Zr4Ni (space group P-1) was studied in DFT (r2SCAN), where its shear modulus G equals 27.6 GPa, its Young modulus equals 75.9 GPa, its Poisson's coefficient ν equals 0.38, its volumetric mass density equals 6.85 g/cm3, its bulk modulus −V(∂P/∂V) equals 99.6 GPa and its universal elastic anisotropy (AU) equals 0.72.

RhInBa3O6 (space group R-3c, #167) was studied in hybrid DFT (HSE06), where its theoretical smallest valence-to-conduction band separation at the same k-point equals 3.58 eV and its theoretical band gap with SOC equals 3.38 eV.

Within DFT (r2SCAN), NpMn2Li3Se6 (space group C2/m, #12) is found to have a DOS at EF of 0.41 per eV per atom.

Within DFT (r2SCAN), Mn2Si (space group P6_3/mmc, #194) is found to have a ΔEf of -0.26 eV per atom.

Within DFT (r2SCAN), Sn-119 Mossbauer data on Sn2Sc2Sr2O (space group I4/mmm, #139) is found to have a δ(Sn) relative to CaSnO3 or SnO2 of 1.80 mm/s, a Mössbauer quadrupole splitting of tin of 0.01 mm/s, a Vzz(Sn) of -0.149 ×10²¹ V/m² and a Sn-site field-gradient asymmetry parameter of 0.00.

CaSr2BaS4 (space group P2/m, #10) was studied in hybrid DFT (HSE06), where its theoretical smallest valence-to-conduction band separation at the same k-point equals 3.26 eV and its theoretical band gap with SOC equals 3.22 eV.

Within r²SCAN+U, LaMn4O(BO3)3 (space group Cm) is found to have an energy above hull (E_hull) of 40 meV atom⁻¹ and a volumetric mass density of 4.45 g/cm3.

C15H19AgBrN3O (space group P-1, #2) was studied in DFT (r2SCAN), where its electronic band gap at the r2SCAN level without SOC equals 2.78 eV.

Within hybrid DFT (HSE06), C12H12Br2CuN2 (space group C2/c, #15) is found to have a theoretical smallest valence-to-conduction band separation at the same k-point of 3.03 eV.

Within DFT (r2SCAN), K2AuI5O15 (space group Cmc2_1, #36) is found to have an electron DOS mass mde of 5.2 m₀, a CB effective density of states at 300 K of 3e+20 cm^-3, an energy offset of the second conduction band from the first of 0.00 eV, a hole mass of 5.4 m₀, a valence band DOS mass of 8.8 m₀ and an effective density of states for holes at T = 300 K of 6.6e+20 cm^-3.

NpOCl2 (space group Immm, #71) was studied in r²SCAN+rVV10, where its m*e (∥ layers) equals 8.2 m₀, its electron DOS mass mde equals 15 m₀, its CB effective density of states at 300 K equals 1.5e+21 cm^-3, its energy separation to the next conduction band of the same spin equals 0.10 eV, its hole mass equals 16 m₀ and its in-plane hole effective mass m*h,∥ equals 18 m₀.

Within r²SCAN+rVV10, RhCuF5 (space group C2/c, #15) is found to have a shear modulus G of 17.5 GPa, a Young modulus of 45.2 GPa, a Poisson's coefficient ν of 0.29, a volumetric mass density of 4.99 g/cm3, a bulk modulus −V(∂P/∂V) of 23.7 GPa and a universal elastic anisotropy (AU) of 5.3.

SnPu3Cs3S8 (space group R-3m, #166) was studied in hybrid DFT (HSE06), where its theoretical smallest valence-to-conduction band separation at the same k-point equals 0.24 eV.

Pd4Sc3Y (space group P4/mmm, #123) was studied in DFT (r2SCAN), where its bulk modulus B equals 114 GPa.

Within r²SCAN+U, PuCdBa2O6 (space group P2_1/c, #14) is found to have a Pu spin moment magnitude (with SOC) of 1.94 μB.

The 121Sb Mössbauer spectrum of SrLaCu2Sb2 (space group P-3m1) was studied in r²SCAN+rVV10, where its Sb isomer shift δ (vs. InSb) equals 2.05 mm/s, its eQV_zz(Sb) equals 2.56 mm/s, its Vzz(Sb) equals -5.84 ×10²¹ V/m² and its Sb-site field-gradient asymmetry parameter equals 0.00.

Al2AgPr (space group R-3m, #166) was studied in DFT (r2SCAN), where its Im ε_inter at ħω = 0.5 eV equals 84, its Im ε_inter at ħω = 0.75 eV equals 43, its Im ε_inter at ħω = 1 eV equals 25, its Im ε_inter at ħω = 1.25 eV equals 21, its Im ε_inter at ħω = 1.5 eV equals 20 and its Im ε_inter at ħω = 2 eV equals 22.

WRb2F6 (space group P-3m1, #164) was studied in r²SCAN+U, where its Vzz(Rb) equals -0.25 ×10²¹ V/m², its Rb-site field-gradient asymmetry parameter equals 0.00, its Rb NQCC (absolute value) equals 0.811 MHz, its highest Rb NQR frequency equals 0.406 MHz, its Vzz(W) equals 40.4 ×10²¹ V/m² and its W-site field-gradient asymmetry parameter equals 0.00.

RuBa3O6 (space group C2/m, #12) was studied in DFT (r2SCAN), where its magnetization M equals 0.00 μB/atom.

Sc2Zn2Ge3 (space group C2/m) was studied in DFT (r2SCAN), where its nearest-neighbour spacing d(Ge–Ge) equals 2.45 Å, its shortest Zn–Ge bond length equals 2.45 Å and its shortest Sc–Ge bond length equals 2.76 Å.

Within DFT (r2SCAN), PdTa3 (space group Cmmm, #65) is found to have a stiffness coefficient c11 of 244 GPa, a stiffness coefficient c12 of 181 GPa, a stiffness coefficient c13 of 186 GPa, a stiffness coefficient c22 of 274 GPa, a stiffness coefficient c23 of 147 GPa and a stiffness coefficient c33 of 330 GPa.

Within r²SCAN+U shifted to the HSE06 gap, NbZrFeCaO7 (space group Cc, #9) is found to have a refractive index n (λ → ∞) of 2.14, an ε∞ of 4.56, a refractive index at 589 nm of 2.20, a zero-frequency electronic birefringence Δn(0) of 0.080, a double refraction for 589 nm light of 0.087 and a Vd of 23.

Pu2BaCl8 (space group Cm, #8) was studied in r²SCAN+U, where its volume per atom equals 26.4 Å^3/atom.

Within r²SCAN shifted to the HSE06 gap, KBa4B3O9 (space group Ama2, #40) is found to have a refractive index n (λ → ∞) of 1.74, an ε∞ of 3.02, a refractive index at 589 nm of 1.76, a zero-frequency electronic birefringence Δn(0) of 0.025, a double refraction for 589 nm light of 0.026 and a Vd of 53.